Simulation summary

According to LDA, In$_6$N$_3$PAs$_2$(10-10) surface (P31m) (film 17.3 angstroms in thickness) has a density of states within about 0.2 eV of the Fermi energy of 0.073 states/eV per atom. At the HSE level, MgPb$_4$S$_2$Se$_3$(11-20) surface (R3m) (film 6.2 angstroms in thickness) (remark: doubtful: the cells may differ in a second way, such as a distortion that only some of them made, so their differences needn't come from the stated change) shows an ionisation energy of 4.96 eV. At the r2SCAN+rVV10 level, a neutral Al vacancy (site 2 of 4) in GaAl$_2$N$_2$P (P1) (24-atom simulation cell, with respect to the elemental phases) (remark: doubtful: it includes the strain energy of another functional's geometry) shows a formation energy of 3.84 eV. At the HSE level, the (101) surface of Sc5Si3 (I4/mcm) (4.8 Å film) shows a workfunction of 3.38 eV. At the PET-OMAD-S (machine-learned potential) level, a neutral Zr vacancy in ZrRhAs (P31m) (27-atom simulation cell, with respect to the elemental phases) shows a formation energy of 2.21 eV. According to GGA-PBEsol, Pt$_6$CuAgZn (Fmm2) has a calculated bandgap energy of 0.00 eV. According to HLE17, neutral interstitial Rb in Rb$_3$RhF$_6$ (P-1) (30-atom host supercell) has a total magnetic moment per cell of 1.02 Bohr magnetons and a largest atomic spin magnetic moment of 0.870 Bohr magnetons. According to SevenNet-l3i5 (machine-learned potential), the (110) surface plane of zinc oxide (ZnO) (I4cm) (film 9.0 angstroms in thickness) has a γ$_{surf}$ of 0.85 J m-2. At the HSE level, the (010) surface of CdHgZn2Te4 (Cm) (4.4 Å film) shows a γ$_{surf}$ of 0.15 J m-2. According to GGA-PBEsol, a neutral Nb vacancy in TiNbCo$_4$ (C2/m) (36-atom host supercell) has a density of states within about 0.4 eV of the Fermi energy of 1.397 states/eV per atom. At the HSE level, a neutral Cr vacancy in ScWCr$_4$ (F-43m) (24-atom simulation cell, with respect to the elemental phases) (remark: doubtful: it includes the strain energy of another functional's geometry) shows a formation energy of 2.74 eV. At the HSE12s level, HfSnS$_3$Se(110) surface (Imm2) (film 5.2 angstroms in thickness) shows a calculated smallest direct gap of 2.026 eV. At the HSE level, the (100) surface of HgZnSe2 (Pna21) (7.2 Å film) shows a mean nearest-neighbour distance of 2.452 Å, a height difference between the highest and lowest nuclei in the film of 5.407 Å and a shortest interatomic distance of 2.360 Å. According to HSE, Mo$_3$S$_3$I (R-3) has a density of states within about 0.4 eV of the Fermi energy of 0.396 states/eV per atom. According to GGA-PBEsol, Mo incorporated on the Pd sublattice in Cu3Au-type PdCu$_3$ (with 25% molybdenum) has a density of states within about 0.4 eV of the Fermi energy of 0.637 states/eV per atom. At the HSE12s level, KCdBiCl$_6$(11-20) surface (P312) (film 13.8 angstroms in thickness) shows an electron affinity χ of 3.39 eV.